{"formula": "N/Ru(0001) with 15.9 N atoms nm⁻² adsorbed on the originally clean surface", "case": "reaction 1/2 N2(g) → N(surface), periodic surface cell, 0.76 nm² in area", "xc": "RPBE//r2SCAN+rVV10", "remark": "r2SCAN+rVV10 missed its lab check; a rebuilt layer, which a real surface needn't reach", "coverage-averaged reaction energy, 0 → this coverage [eV]": 0.40, "average reaction energy from 11.9 per nm² to this coverage [eV]": 1.02}
{"formula": "Cl-substituted a-Al2O3 (initially bare, 2.7 O nm⁻² replaced, 2 Cl for each)", "case": "reaction O(surface) + Cl2(g) → 2 Cl(surface) + 1/2 O2(g), periodic surface cell, 1.11 nm² in area", "xc": "RPBE//r2SCAN+rVV10", "remark": "not checked against measurements; a rebuilt layer, which a real surface needn't reach; one patch of a glass that a learned potential made", "coverage-averaged reaction energy, 0 → this coverage [eV]": -0.50}
{"formula": "reconstructed clean β-Ga2O3(010) surface after adsorption of 10.2 HBr molecules per nm²", "case": "reaction HBr(g) → HBr(surface, split or whole), periodic surface cell, 1.37 nm² in area", "xc": "r2SCAN+rVV10", "remark": "not checked against measurements; a rebuilt layer, which a real surface needn't reach", "coverage-averaged reaction energy, 0 → this coverage [eV]": -1.69, "average reaction energy from 7.3 per nm² to this coverage [eV]": -0.82}
{"formula": "H-saturated Si(111) (one H bonded to each top Si atom) after 10.4 H per nm² has been adsorbed", "case": "reaction H(g) → H(surface), periodic surface cell, 1.15 nm² in area", "xc": "HSE06//r2SCAN+rVV10", "remark": "r2SCAN+rVV10 missed its lab check on metals; a rebuilt layer, which a real surface needn't reach", "coverage-averaged reaction energy, 0 → this coverage [eV]": -2.19}
{"formula": "clean p(2×2)-reconstructed Ge(100) surface with asymmetric (buckled) dimers after uptake of 6.3 O atoms/nm²", "case": "reaction O(g) → O(surface), periodic surface cell, 1.28 nm² in area", "xc": "rev-vdW-DF2//r2SCAN+rVV10", "remark": "r2SCAN+rVV10 missed its lab check on metals; a rebuilt layer, which a real surface needn't reach", "coverage-averaged reaction energy, 0 → this coverage [eV]": -5.74}
{"formula": "initially clean bixbyite In2O3(111) with 5.1 O atoms per nm² each replaced by 2 Cl", "case": "reaction O(surface) + 2 HCl(g) → 2 Cl(surface) + H2O(g), periodic surface cell, 1.78 nm² in area", "xc": "r2SCAN+rVV10", "remark": "not checked against measurements; a rebuilt layer, which a real surface needn't reach", "coverage-averaged reaction energy, 0 → this coverage [eV]": -1.96, "average reaction energy from 3.4 per nm² to this coverage [eV]": -1.08}
{"formula": "initially bare Ir(111), after adsorbing 15.7 H per nm²", "case": "reaction H(g) → H(surface), 0.76 nm² cell", "xc": "r2SCAN+rVV10", "remark": "this method missed its lab check", "coverage-averaged reaction energy, 0 → this coverage [eV]": -2.79}
{"formula": "Br/Cu(100) with 3.9 Br atoms nm⁻² adsorbed on the originally clean surface", "case": "reaction Br(g) → Br(surface), periodic surface cell, 1.01 nm² in area", "xc": "RPBE//r2SCAN+rVV10", "remark": "r2SCAN+rVV10 missed its lab check", "coverage-averaged reaction energy, 0 → this coverage [eV]": -2.67}
{"formula": "GaN(0001), with OH on three in four of the top Ga atoms and H2O on the rest, after replacing 8.6 OH per nm² by Cl", "case": "reaction OH(surface) + 1/2 Cl2(g) → Cl(surface) + 1/2 O2(g) + 1/2 H2(g), 1.05 nm² cell", "xc": "HSE06//r2SCAN+rVV10", "remark": "not checked against measurements; a rebuilt layer, which a real surface needn't reach; the polar slab has an unscreened field; the starting surface has a lower form", "coverage-averaged reaction energy, 0 → this coverage [eV]": 1.37}
{"formula": "rearranged hydroxylated hexagonal La2O3(0001) surface with OH groups, after substitution of F for 10.0 OH per nm²", "case": "reaction OH(surface) + HF(g) → F(surface) + H2O(g), periodic surface cell, 1.20 nm² in area", "xc": "rev-vdW-DF2//r2SCAN+rVV10", "remark": "not checked against measurements; a rebuilt layer, which a real surface needn't reach", "coverage-averaged reaction energy, 0 → this coverage [eV]": -0.75, "average reaction energy from 7.5 per nm² to this coverage [eV]": -0.64}
{"formula": "1L MoS2, chlorine-for-sulfur substitution, 11.5 atoms/nm²", "case": "reaction S(surface) + 1/2 Cl2(g) → Cl(surface) + 1/2 S2(g), periodic surface cell, 1.40 nm² in area", "xc": "HSE06//r2SCAN+rVV10", "remark": "not checked against measurements", "coverage-averaged reaction energy, 0 → this coverage [eV]": 1.04}
{"formula": "Cl/Pt(111) with 15.0 Cl atoms nm⁻² adsorbed on the originally clean surface", "case": "reaction 1/2 Cl2(g) → Cl(surface), periodic surface cell, 0.80 nm² in area", "xc": "RPBE//r2SCAN+rVV10", "remark": "r2SCAN+rVV10 missed its lab check; a rebuilt layer, which a real surface needn't reach; r2SCAN+rVV10's magnetism here may be an artefact", "coverage-averaged reaction energy, 0 → this coverage [eV]": -0.56, "average reaction energy from 11.2 per nm² to this coverage [eV]": -0.23}
{"formula": "α-quartz SiO2(0001) with 9.7 geminal silanols per nm², after adsorbing 1.4 HF per nm²", "case": "reaction HF(g) → HF(surface, split or whole), 1.44 nm² cell", "xc": "r2SCAN+rVV10", "remark": "not checked against measurements", "coverage-averaged reaction energy, 0 → this coverage [eV]": -0.74, "average reaction energy from 0.7 per nm² to this coverage [eV]": -0.75}
{"formula": "rearranged form of fluorinated monoclinic HfO2(-111), with F, after replacing 4.6 O per nm² by 2 F each", "case": "reaction O(surface) + F2(g) → 2 F(surface) + 1/2 O2(g), 1.31 nm² cell", "xc": "r2SCAN+rVV10", "remark": "not checked against measurements; a rebuilt layer, which a real surface needn't reach", "coverage-averaged reaction energy, 0 → this coverage [eV]": -4.50}
{"formula": "HF/InP(110) (2.0 molecules nm⁻² adsorbed on the clean surface)", "case": "reaction HF(g) → HF(surface, split or whole), periodic surface cell, 1.47 nm² in area", "xc": "HSE06//r2SCAN+rVV10", "remark": "r2SCAN+rVV10 missed its lab check on metals; a rebuilt layer, which a real surface needn't reach", "coverage-averaged reaction energy, 0 → this coverage [eV]": -0.85, "average reaction energy from 0.7 per nm² to this coverage [eV]": -0.92}
{"formula": "F-substituted AlN(0001) (9.0 NH2 replaced per nm², top Al initially 75% NH2-capped and 25% NH3-capped)", "case": "reaction NH2(surface) + HF(g) → F(surface) + NH3(g), periodic surface cell, 1.00 nm² in area", "xc": "RPBE//r2SCAN+rVV10", "remark": "not checked against measurements; the polar slab has an unscreened field", "coverage-averaged reaction energy, 0 → this coverage [eV]": -1.58, "average reaction energy from 6.0 per nm² to this coverage [eV]": -1.25}
{"formula": "O-exchanged, initially bare TiN(100) (5.6 N nm⁻² replaced)", "case": "reaction N(surface) + H2O(g) + 1/2 H2(g) → O(surface) + NH3(g), periodic surface cell, 0.71 nm² in area", "xc": "RPBE//r2SCAN+rVV10", "remark": "not checked against measurements", "coverage-averaged reaction energy, 0 → this coverage [eV]": -0.39, "average reaction energy from 2.8 per nm² to this coverage [eV]": -0.30}
{"formula": "initially bare NiAl(110), after adsorbing 4.3 Br per nm²", "case": "reaction 1/2 Br2(g) → Br(surface), 0.92 nm² cell", "xc": "rev-vdW-DF2//r2SCAN+rVV10", "remark": "r2SCAN+rVV10 missed its lab check", "coverage-averaged reaction energy, 0 → this coverage [eV]": -1.70, "average reaction energy from 1.1 per nm² to this coverage [eV]": -1.71}
{"formula": "(10-10)-oriented β-Si3N4 with HCl adsorbed on its bare surface to an areal density of 4.5 nm⁻²", "case": "reaction HCl(g) → HCl(surface, split or whole), periodic surface cell, 1.32 nm² in area", "xc": "r2SCAN+rVV10", "remark": "not checked against measurements; a rebuilt layer, which a real surface needn't reach", "coverage-averaged reaction energy, 0 → this coverage [eV]": -3.85, "average reaction energy from 3.0 per nm² to this coverage [eV]": -3.00}
{"formula": "initially bare Ni(111), after adsorbing 9.6 S per nm²", "case": "reaction 1/2 S2(g) → S(surface), 0.62 nm² cell", "xc": "rev-vdW-DF2//r2SCAN+rVV10", "remark": "r2SCAN+rVV10 missed its lab check; a rebuilt layer, which a real surface needn't reach; its electronic state is in doubt", "coverage-averaged reaction energy, 0 → this coverage [eV]": -2.25, "average reaction energy from 6.4 per nm² to this coverage [eV]": -1.43}
{"formula": "S/Al(111) with 14.5 S atoms nm⁻² adsorbed on the originally clean surface", "case": "reaction S(g) → S(surface), periodic surface cell, 0.83 nm² in area", "xc": "rev-vdW-DF2//r2SCAN+rVV10", "remark": "r2SCAN+rVV10 missed its lab check; a rebuilt layer, which a real surface needn't reach", "coverage-averaged reaction energy, 0 → this coverage [eV]": -5.05}
{"formula": "TiO2(110) (rutile, initially clean) following 1:2 O-to-F exchange of 5.2 O/nm²", "case": "reaction O(surface) + F2(g) → 2 F(surface) + 1/2 O2(g), periodic surface cell, 1.15 nm² in area", "xc": "HSE06//r2SCAN+rVV10", "remark": "not checked against measurements; sensitive to the slab's thickness", "coverage-averaged reaction energy, 0 → this coverage [eV]": -4.47}
{"formula": "hydroxylated rutile SnO2(110), with 4.7 terminal OH and 4.7 bridging OH per nm², after replacing 0.8 OH per nm² by F", "case": "reaction OH(surface) + 1/2 F2(g) → F(surface) + 1/2 O2(g) + 1/2 H2(g), periodic surface cell, 1.29 nm² in area", "xc": "HSE06//r2SCAN+rVV10", "remark": "not checked against measurements; sensitive to the slab's thickness", "coverage-averaged reaction energy, 0 → this coverage [eV]": -0.54}
{"formula": "wurtzite ZnO(0001), hydroxylated (5.6 bridging OH nm⁻²), after HCl uptake of 7.4 nm⁻²", "case": "reaction HCl(g) → HCl(surface, split or whole), periodic surface cell, 1.08 nm² in area", "xc": "(RPA+rSE)@PBEsol//r2SCAN+rVV10", "remark": "not checked against measurements; a rebuilt layer, which a real surface needn't reach; the polar slab has an unscreened field", "coverage-averaged reaction energy, 0 → this coverage [eV]": -1.44}
{"formula": "initially bare bixbyite Y2O3(111), after replacing 6.2 O per nm² by 2 Cl each", "case": "reaction O(surface) + 2 HCl(g) → 2 Cl(surface) + H2O(g), 1.94 nm² cell", "xc": "HSE06//r2SCAN+rVV10", "remark": "not checked against measurements; a rebuilt layer, which a real surface needn't reach", "coverage-averaged reaction energy, 0 → this coverage [eV]": -1.97, "average reaction energy from 4.6 per nm² to this coverage [eV]": -0.78}
{"formula": "initially bare RuAl(110), after adsorbing 4.0 H per nm²", "case": "reaction 1/2 H2(g) → H(surface), 1.00 nm² cell", "xc": "r2SCAN+rVV10", "remark": "this method missed its lab check; r2SCAN+rVV10's magnetism here may be an artefact", "coverage-averaged reaction energy, 0 → this coverage [eV]": -0.82, "average reaction energy from 1.0 per nm² to this coverage [eV]": -0.83}
{"formula": "H/Rh(111) with 5.4 H atoms nm⁻² adsorbed on the originally clean surface", "case": "reaction 1/2 H2(g) → H(surface), periodic surface cell, 0.75 nm² in area", "xc": "RPBE//r2SCAN+rVV10", "remark": "r2SCAN+rVV10 missed its lab check; its electronic state is in doubt; r2SCAN+rVV10's magnetism here may be an artefact", "coverage-averaged reaction energy, 0 → this coverage [eV]": -0.36, "average reaction energy from 4.0 per nm² to this coverage [eV]": -0.36}
{"formula": "chlorine-terminated (100) surface of Si0.5Ge0.5 in the 2×1 reconstruction, each dimer atom singly capped, following adsorption of 19.6 oxygen atoms per square nanometer", "case": "reaction 1/2 O2(g) → O(surface), periodic surface cell, 1.23 nm² in area", "xc": "rev-vdW-DF2//r2SCAN+rVV10", "remark": "r2SCAN+rVV10 missed its lab check on metals; a rebuilt layer, which a real surface needn't reach; one random arrangement of the alloy", "coverage-averaged reaction energy, 0 → this coverage [eV]": -3.76, "average reaction energy from 13.1 per nm² to this coverage [eV]": -3.86}
{"formula": "Br/Mo(110) with 4.8 Br atoms nm⁻² adsorbed on the originally clean surface", "case": "reaction Br(g) → Br(surface), periodic surface cell, 0.84 nm² in area", "xc": "rev-vdW-DF2//r2SCAN+rVV10", "remark": "r2SCAN+rVV10 missed its lab check", "coverage-averaged reaction energy, 0 → this coverage [eV]": -4.06}
{"formula": "initially clean NiSi(010) (Pnma setting, b the shortest axis) after adsorption of 7.1 H/nm²", "case": "reaction H(g) → H(surface), periodic surface cell, 1.13 nm² in area", "xc": "RPBE//r2SCAN+rVV10", "remark": "not checked against measurements; a rebuilt layer, which a real surface needn't reach; the starting surface has a lower form", "coverage-averaged reaction energy, 0 → this coverage [eV]": -2.55}
{"formula": "O/W(110) with 3.5 O atoms nm⁻² adsorbed on the originally clean surface", "case": "reaction H2O(g) → O(surface) + H2(g), periodic surface cell, 0.85 nm² in area", "xc": "RPBE//r2SCAN+rVV10", "remark": "r2SCAN+rVV10 missed its lab check", "coverage-averaged reaction energy, 0 → this coverage [eV]": -1.52}
{"formula": "hydroxylated MgO(111), with 13.1 bridging OH per nm², after replacing 6.6 OH per nm² by Cl", "case": "reaction OH(surface) + 1/2 Cl2(g) → Cl(surface) + 1/2 O2(g) + 1/2 H2(g), 0.92 nm² cell", "xc": "r2SCAN+rVV10", "remark": "not checked against measurements", "coverage-averaged reaction energy, 0 → this coverage [eV]": 1.70}